DFT results

Q: What does LAK give for ordered Si0.5Ge2.5N4 in Pm?
A: The calculated band gap is 3.47 eV.

Task: estimate the PBE result for TiZnO3 in Pna2_1.
Answer: unit-cell parameter a 5.347 angstrom, cell length b 5.088 angstrom, cell parameter along the c axis 7.673 angstrom, crystallographic density Dx 5.131 g cm⁻³ and average nearest-neighbour interatomic distance 1.895 angstrom
Experiment gives TiZnO3 (R-3) a density of 5.16 g/cm³.